Computed values

WSn2S4Se2 [P-1, #2], P-1 order
functional: r²SCAN+rVV10
ΔHf: -0.54 eV/atom

CdHfN2 [I41/amd]
functional: RPA@r²SCAN
ΔHf: -0.82 eV/atom

ordered TiS0.5Se1.5 [P21/m, #11]
functional: MACE-MPA-0 (machine-learned potential)
remark: doubtful: it includes the strain energy of another functional's geometry
ΔHf: -1.05 eV/atom

ScNbRuIn [P4mm, #99]
functional: BEEF-vdW
ΔHf: -0.30 eV/atom

Y5LiIn4 [P4/mmm, #123]
functional: AM05
remark: doubtful: it includes the strain energy of another functional's geometry
ΔHf: -0.42 eV/atom

Zr2AgAuIn4 [Amm2, #38]
functional: MACE-MPA-0 (machine-learned potential)
ΔHf: -0.26 eV/atom

TiNbRh2Cu [Ama2, #40]
functional: r²SCAN+rVV10
ΔHf: -0.33 eV/atom

CuTiF6 (copper(II) hexafluorotitanate) [P-31c, #163]
functional: r2SCAN meta-GGA
ΔHf: -2.94 eV/atom